Computed values

Formula; Space group; Case; Method; Remark; Result
a free-standing (110) film of 5 cation layers cut from zinc blende (F-43m) AlN; -; indexed on a 4.4 × 4.4 × 4.4 Å cell, bare; r2SCAN+rVV10; not checked against measurements; "surface energy (mean of both faces) 2.75 J/m²; energy relative to the bulk wurtzite (P63mc) phase 971.3 meV per cation; energy of the crystal that it was cut from relative to the bulk wurtzite (P63mc) phase 47.6 meV per cation; magnitude of the difference between its faces' vacuum levels 0.00 eV"
slab model of the tetragonal ZrO2 (101) surface (P42/nmc, free-standing, 5 cation layers); -; indices for (a, b, c) = (3.6, 3.6, 5.2) Å, 3 H2O(ads) per 45 Å² on each side; PBEsol on r2SCAN+rVV10 geometries; the same calculation in r2SCAN+rVV10 missed its lab check; "surface energy (mean of both faces, relative to the crystal and free H2O at 0 K) -0.05 J/m²; energy change from the bare film (per H2O taken up, negative if favorable) -1.170 eV"
a free-standing (100) film of 8 cation layers cut from anatase (I41/amd) TiO2; -; 2×1 cell, with 2 NH3 taken up on each face per 72 Å² cell; one-shot HSE06 on r2SCAN+rVV10 orbitals and geometries; not checked against measurements; "surface energy (mean of both faces, relative to the crystal and free NH3 at 0 K) 0.39 J/m²; energy change from the bare film (per NH3 taken up, negative if favorable) -0.675 eV"
slab model of the orthorhombic Pca21 HfO2 (100) surface (free-standing, 6 cation layers); -; polar axis: c, surface substitution: O by NH, 2 per face, cell area: 25 Å²; HSE06 on r2SCAN+rVV10 geometries; not checked against measurements; "surface energy (mean of both faces, relative to the crystal and free NH3 and H2O at 0 K) 2.80 J/m²; energy relative to the bulk monoclinic (P21/c) phase and free NH3 and H2O at 0 K 808.2 meV per cation; energy of the crystal that it was cut from relative to the bulk monoclinic (P21/c) phase 72.4 meV per cation; energy change from the bare film (per O replaced by NH, taking up NH3 and giving off H2O, negative if favorable) 1.005 eV"
free-standing (-201) nanosheet of β-Ga2O3 (C2/m) containing 10 layers of cations; -; pristine surface, indexed using lattice parameters 12.2, 3.0 and 5.8 Å; LDA on r2SCAN+rVV10 geometries; not checked against measurements; "surface energy (mean of both faces) 1.07 J/m²; energy relative to the bulk β (C2/m) phase 150.3 meV per cation; magnitude of the difference between its faces' vacuum levels 0.00 eV"
slab model of the tetragonal Hf0.5Zr0.5O2 (101) surface (P42/nmc, free-standing, 5 cation layers); -; bare slab biaxially strained by +1.5%, Hf and Zr on alternating cation planes, indices based on a 3.6 × 3.6 × 5.2 Å unit cell; one-shot HSE06 on r2SCAN+rVV10 orbitals and geometries; "not checked against measurements; it may have no barrier to the lower form; only metastable"; "surface energy (mean of both faces, relative to the equally strained crystal) 1.22 J/m²; energy relative to the bulk monoclinic (P21/c) phase without strain 490.0 meV per cation"
unsupported (01-12) slab of corundum-type α-Al2O3 (space group R-3c) containing 5 cation layers; -; pristine surface, indexed using lattice parameters 4.8, 4.8 and 13.0 Å; r2SCAN on r2SCAN+rVV10 geometries; not checked against measurements; "surface energy (mean of both faces) 2.37 J/m²; energy relative to the bulk α (corundum, R-3c) phase 717.8 meV per cation; magnitude of the difference between its faces' vacuum levels 1.88 eV"
CuAl; C2/m; (201) surface, outer planes as cut: Cu2/Cu/AlCu/Al at depths of 0.0/0.1/0.7/0.8 Å, axes: 12.1 × 4.1 × 6.9 Å; optB88-vdW//rev-vdW-DF2; not checked against measurements; surface energy (at mid-range chemical potentials) 1.79 J/m²